formula; case; method; remark; Si 2p binding energy minus its average over interior sites of the 4H-SiC without the defect [eV]
nitrided SiO2 on the (0001) and (000-1) faces of 4H-SiC; "Si atom (bonded to 2 O at 1.65 to 1.66 Å, 1 C at 2.07 Å and 1 Si at 2.46 Å; 1.4 Å from the defect's centre; 1.5 Å into the amorphous SiO2 from the interface at the C face (000-1) of 4H-SiC) at an O vacancy (charge 0; 2.3 Å into the amorphous SiO2 from the interface at the C face (000-1) of 4H-SiC) in a stack"; HSE06 ΔSCF; "atoms' shifts narrowly missed their lab check; one small model of the interface; the frozen core made Si's shifts 12% too large in test molecules; includes this model's interface dipole"; 1.76